Computed values

slab of orthorhombic Hf0.5Zr0.5O2 between the (001) faces of two tungsten electrodes, W atom (bonded to 1 O at 2.09 Å, 6 W at 2.50 to 3.14 Å and 1 La at 3.41 Å; bonded to the added La; in the electrode's outer plane that the polarization points towards) at La on Hf's site (2.4 Å into the orthorhombic Hf0.5Zr0.5O2 from the electrode's outer plane that the polarization points towards) in a stack; PBEsol ΔSCF on r²SCAN geometries (remark: atoms' shifts narrowly missed their lab check; one small model of the interface); core-level W 4f7/2 binding energy (from the Fermi level, calibrated to one measured line): 31.09 eV; core-level W 4f binding-energy shift (relative to the mean line inside the electrode without the defect): 0.05 eV; initial-state part of the W 4f shift (relative to the mean line inside the electrode without the defect): 0.24 eV; final-state (screening) part of the W 4f shift (relative to the mean line inside the electrode without the defect): -0.19 eV
amorphous oxide with a metal composition of In:Ga:Zn = 1:3:6, O atom (bonded to 1 Ga and 2 Zn; 2.40 Å from the defect) at an O vacancy holding two H (charge 0; as two H on metals; the missing O was bonded to 1 Ga and 3 Zn; nearest metals Ga at 1.6 Å, Zn at 2.1 Å, Zn at 2.2 Å, Zn at 2.7 Å and Zn at 3.4 Å); HSE06 on r²SCAN geometries (remark: such values missed their lab check; a learned potential made the glass); quadrupole coupling C_Q of ¹⁷O: 6.19 MHz
clean Si0.5Ge0.5(100) with the p(2×2) buckled-dimer reconstruction, one impact of a neutral 5 eV H atom, incident along the normal, aimed at a point 0.1 Å from the highest Si atom, on a line that passes 0.10 Å from Si 0.9 Å below the top and 1.97 Å from Ge 3.1 Å below the top, slab at 0 K, at the moment of the greatest force on the projectile; PBEsol on r²SCAN geometries (remark: not checked against measurements; one trajectory, not a mean); potential energy (relative to the slab at rest and the projectile far away): 4.72 eV
SiH2Cl2 adsorbed on the I-precovered Si-terminated C54-TiSi2(111) surface (5.9 I/nm²), 1.36 nm² cell; optB88-vdW//rev-vdW-DF2 (remark: the same calculation in rev-vdW-DF2 missed its lab check on clean surfaces; the surface itself rearranges; the layer rearranges into a lower form than its reference); adsorption energy (negative if bound): -0.52 eV
a-TiSi2O6, one NH3 molecule; transition-state theory on r²SCAN+rVV10 (remark: not checked against measurements; a learned potential made the glass; may hold only below about 10^-7 Pa; uncertain by an order of magnitude or more; a real film may be far more permeable; in some cells one of the path's saddles is unconfirmed, so the barrier may be too low, or a lower path may be missing, or counted from a lower form of the glass); log10 of the permeability in mol/(m s Pa) (dilute gas, 25 °C, median over 5 cells): -22.9
amorphous oxide with a metal composition of In:Ga:Zn = 2:1:3, In atom (bonded to 6 O at 2.12 to 2.38 Å), defect-free, quenched sample 6; DFT (r2SCAN) (remark: such values missed their lab check, which had only other elements; a learned potential made the glass); quadrupole coupling C_Q of ¹¹⁵In: 177 MHz; field-gradient asymmetry η: 0.49
4H-SiC (P63mc), S on C's site next to a vacancy of Si, 4H polytype, charge +1, spin 3/2, on the hexagonal site of Si and the quasi-cubic site of C, about Cs symmetry, nucleus: Si with 4 C at 1.84 to 1.89 Å, 1.84 Å from the atom with the most spin; hybrid DFT (HSE06) (remark: a state with opposed spins is lower; the ground state is unsure); net spin on the atom (in its Voronoi cell): 0.010 electrons; net s spin on the atom (in its PAW sphere): -0.004 electrons; net p spin on the atom (in its PAW sphere): -0.008 electrons; net d spin on the atom (in its PAW sphere): 0.012 electrons
hydroxylated α-Al2O3(0001) surface with 15.3 bridging OH groups per nm², C atom (in C5O5W; bonded to O and W; C-O 1.15 Å, C-W 1.96 Å) of the adsorbed product of the step W(CO)6 → W(CO)5* + CO, coverage 0.73 per nm²; r²SCAN on r²SCAN+rVV10 geometries (remark: the product may have lower forms); Bader charge of C (ground state): 0.82 e; Bader charge of C (with the core hole, counting its charge): 0.22 e; adsorbate's gain of Bader electrons with the core hole (which overstates the charge transfer): 0.14
zincblende ZnSe (F-43m), carbon substituting for selenium (CSe), charge -2, no free-carrier scattering, 1e20 defects/cm³; HSE06 (partly with r²SCAN force constants) + T-matrix and Boltzmann transport (remark: the same calculation in r2SCAN missed its lab check on dopants that give free carriers); mean phonon-defect scattering rate from the mass change alone (0.5 THz): 0.018 ns⁻¹; mean phonon-defect scattering rate from the mass change alone (1 THz): 0.32 ns⁻¹; mean phonon-defect scattering rate from the mass change alone (1.5 THz): 1.8 ns⁻¹; mean phonon-defect scattering rate from the mass change alone (2 THz): 7.9 ns⁻¹; mean phonon-defect scattering rate from the mass change alone (3 THz): 27 ns⁻¹
amorphous oxide with a metal composition of In:Ga:Zn = 1:1:4, O atom (bonded to 2 In and 2 Zn; 3.77 Å from the defect) at an O vacancy (charge +2; the missing O was bonded to 1 In and 3 Zn; nearest metals Zn at 1.8 Å, Zn at 2.0 Å, Zn at 2.2 Å, In at 2.4 Å and Ga at 3.5 Å); DFT (r2SCAN) (remark: such values missed their lab check; a learned potential made the glass); quadrupole coupling C_Q of ¹⁷O: 2.58 MHz; field-gradient asymmetry η: 0.63
reaction CoH(PF3)4* + H* → Co(PF3)4* + H2* on Si-terminated CoSi2(111) precovered with 8.1 H per nm², 1.49 nm² cell; rev-vdW-DF2 (remark: this method missed its lab check on clean surfaces' barriers; the layer has a lower arrangement that the search missed; further bonds break past the saddle); activation barrier from the separately adsorbed reactants: 1.14 eV
interstitial-type O defect near the boundary of non-crystalline HfO2 on non-crystalline InGaZnO4, 5.9 Å into the amorphous InGaZnO4 from interface 2, bonded to 1 In + 1 O + 1 Zn at charge 0, bonded to 1 Ga + 1 In + 1 Zn at charge -2; DFT (r2SCAN) (remark: one site in one model; the glass itself may hold the carrier; its depth differs with its charge; the same calculation in HSE06 missed its lab check); transition level above valence band of amorphous InGaZnO4 (0/-2): 0.92 eV
orthorhombic Hf0.5Zr0.5O2(100) slab supported on non-crystalline SiO2, Si atom (bonded to 3 O at 1.62 to 1.63 Å and 1 Si at 2.40 Å; 1.2 Å from the defect's centre; 2.9 Å into the amorphous SiO2 from the interface) at an O vacancy (charge 0; 1.9 Å into the amorphous SiO2 from the interface) in a stack; r²SCAN ΔSCF on HSE06 geometries (remark: atoms' shifts narrowly missed their lab check; one small model of the interface; the alloy is an ordered stand-in; the frozen core made Si's shifts 12% too large in test molecules); core-level Si 2p binding-energy shift (relative to the mean line inside the amorphous SiO2 without the defect): -0.69 eV
GaAlSb2 (P-4m2), lithium substituting for aluminum (LiAl), an ordered alloy; r²SCAN+rVV10; Bader charge of the Li atom (defect charge -2): 0.83 e
monoclinic HfO2, scandium–hydrogen defect pair (Sc(Hf)–H(i)), charge +1, spin 1/2, about C1 symmetry, nucleus: O with 2 Hf at 2.15 to 2.19 Å and 1 Sc at 2.27 Å, with the most spin; PBEsol on HSE06 geometries; isotropic ¹⁷O hyperfine coupling a: -19.2 MHz; axial ¹⁷O hyperfine coupling b (A∥ = a + 2b): -71.2 MHz; quadrupole coupling eQVzz/h of ¹⁷O: -7.64 MHz; net spin on the atom (in its Voronoi cell): 0.486 electrons
hexagonal La2O3 (P-3m1), barium substituting for lanthanum (BaLa), in the growth that favours it most, with chemical potentials relative to the elements of -4.49 eV for Ba and -7.53 eV for La; r²SCAN with HSE06 band edges (remark: not checked against measurements); formation energy with Fermi level at valence band top (charge +1): 0.30 eV; formation energy with Fermi level at valence band top (charge -1): 2.21 eV; formation energy with Fermi level in mid gap: -0.43 eV
amorphous Ga2O3, Ga atom (bonded to 4 O; 3.90 Å from the defect) at an O vacancy (charge 0; the missing O was bonded to 3 Ga; nearest metals Ga at 1.6 Å, Ga at 1.7 Å, Ga at 1.8 Å, Ga at 3.2 Å and Ga at 3.4 Å); DFT (r2SCAN) (remark: not checked against measurements; a learned potential made the glass; with the core hole its sign may differ); initial-state Ga 1s binding-energy shift (relative to its element's mean in the defect-free film): -0.03 eV; initial-state Ga 1s binding-energy shift (relative to the same atom without the defect): -0.06 eV
formation of [Mn(C3H2O4)(H2O)4]⁺ from [Mn(H2O)6]³⁺ and C3H2O4²⁻ in aqueous solution with release of 2 H2O, ligand, in any protonation state: malonate; PBE0-D3(BJ)/SMD//B3LYP-D4 with 12 explicit outer waters (remark: the same calculation in ωB97M-V/SMD missed its lab check; the method's mean absolute error on like measurements is 3.3 log units; a structure keeps a stray imaginary mode); log10 of the binding constant at 25 °C: 14.8
CH3O adsorbed on the MeCp-precovered Ir(211) surface (1.6 MeCp/nm²), 1.82 nm² cell; optB88-vdW//rev-vdW-DF2 (remark: the same calculation in rev-vdW-DF2 missed its lab check on clean surfaces; the clean surface's cell may differ in width); change in adsorption energy from the clean surface (positive if weaker): 0.11 eV
amorphous indium-gallium oxide (1:1 In:Ga), Ga atom (bonded to 4 O; 3.64 Å from the defect) at interstitial H (charge -1; as H on metal; nearest metals Ga at 1.7 Å, In at 1.8 Å, Ga at 2.7 Å, In at 3.1 Å and Ga at 3.3 Å); LAK on r²SCAN geometries (remark: such values missed their lab check; a learned potential made the glass; usually not the lowest form at this charge; includes a lasting rearrangement of the glass; the sign means little, as η is near 1); quadrupole coupling C_Q of ⁷¹Ga: -21.0 MHz
clean NiSi(010) (Pnma setting, b the shortest axis), I atom (bonded to 2 Ni of the surface) of reacted TiI4 (split into I2Ti (on Ni and Si), I (on Si) and I (on Ni)), coverage 0.89 per nm²; RPBE ΔSCF on r²SCAN+rVV10 geometries (remark: not checked against measurements; the thin slab distorts; the surface is metastable, as it has a lower form; other products may be lower); core-level I 3d5/2 binding-energy shift (relative to I bonded to Ti in gaseous titanium tetraiodide, after adding the adsorbate-free surface's work function): -2.53 eV
otherwise H-terminated Ge(110), band of the antisymmetric C-H stretch of CH3 bonded to Si (2 modes per cell) at the reacting site after the step SiH3CH3(g) → SiH2CH3* + H* (at two bonded surface atoms (bare Ge and bare Ge)), 1.4 nm² cell; r²SCAN+rVV10 (remark: not checked against measurements; the product may have lower forms); infrared intensity (per cell, field normal to the surface): 2.4 km/mol
alpha-GaN, silver substituting for gallium (AgGa), charge -1, spin 1/2, about C3v symmetry; r²SCAN on HSE06 geometries; net spin on all the Ag atoms: 0.30 electrons; net spin on all the Ga atoms: 0.00 electrons; net spin on all the N atoms: 0.70 electrons
β-Si3N4(0001) surface with 6.0 NH2/nm² and 6.0 NH/nm², reaction Ta-N-H* + AlMe3 → Ta-N-AlMe2* + CH4 (next cycle's ligand exchange; following N-H* + TaCl5 → N-TaCl4* + HCl and then N-TaCl4* + NH3 → N-TaCl3(NH2)* + HCl and then N-TaCl3(NH2)* + NH3 → N-TaCl2(NH2)2* + HCl and then N-TaCl2(NH2)2* + NH3 → N-TaCl(NH2)3* + HCl and then N-TaCl(NH2)3* + NH3 → N-Ta(NH2)4* + HCl; the grafted Ta is bonded to one NH of the surface), 1.50 nm² cell; transition-state theory on HSE06-D3(BJ)//r²SCAN+rVV10 with a ωB97M-V cluster correction (remark: r2SCAN+rVV10 missed its lab check on barriers); log10 of the rate of crossing the barrier in s⁻¹ (from the gas at 1 Torr, per free site, 400 °C): 1.3; log10 of the rate constant of crossing the barrier in s⁻¹ (from an intermediate, 100 °C): -4.0; log10 of the rate constant of crossing the barrier in s⁻¹ (from an intermediate, 200 °C): -0.4; log10 of the rate constant of crossing the barrier in s⁻¹ (from an intermediate, 300 °C): 2.0; log10 of the rate constant of crossing the barrier in s⁻¹ (from an intermediate, 400 °C): 3.7